According to r²SCAN, an O interstitial in Hf9GeSi4 (I4/mcm, tetragonal) has an E_bind (single O interstitial) of 4.82 eV, a partial atomic volume of a single added O atom of 6.5 Å³ and a M_tot(host cell + one O atom) − M_tot(host cell) of 0.00 μB.
At the r²SCAN level, IrNiP (P4/nmm, tetragonal) shows a shear elastic modulus of 96 GPa and a Young's modulus of elasticity of 254 GPa.
At the r²SCAN level, the (011) surface of Cu2GeTeSe2 (Imm2) shows a surface energy of 0.37 J/m^2.
At the r²SCAN level, SiN (P-3m1) shows a formation energy per atom of -0.80 eV per atom.
At the HSE06 level, MoN2 (P-6m2, hexagonal) shows a computed band-gap energy of 1.25 eV.
At the r²SCAN level, HfMgLu2As4 (I4/mmm, tetragonal) shows a cell volume per atom of 21.8 Å³/atom.
According to r²SCAN, Sc8ZrN9 (I4/mmm) has a mass density of 4.66 g/cm^3, an energy relative to competing phases of -4 meV/atom, a cohesive energy (E_coh) of 6.68 eV per atom and a density of states at the Fermi level of 0.10 per eV per atom.
According to the study of adsorption in HSE06+D4 (starting from r²SCAN's structures), Cu2BaO2(100) surface (I41/amd, tetragonal) (slab: large) has an E_ads of CO (HSE06+D4) of -1.50 eV.
At the r²SCAN+rVV10 level, Al2GaS4 (P63/mmc, hexagonal) (no spin) shows a cell volume per atom of 20.4 Å³/atom.
According to r²SCAN, V8Y7O24 (P1, triclinic) has a bulk modulus B of 192 GPa.
According to r²SCAN, CdMg2S3 (P3m1, trigonal) has a mass density of 3.85 g/cm^3, an energy relative to competing phases of 46 meV/atom and a cohesive energy (E_coh) of 3.56 eV per atom.
According to DD-RSH-CAM with spin-orbit coupling, In3Ga4Al5As12 (I-4) has a computed excess of the smallest direct bandgap over the fundamental bandgap at the DD-RSH-CAM level of 0.00 eV.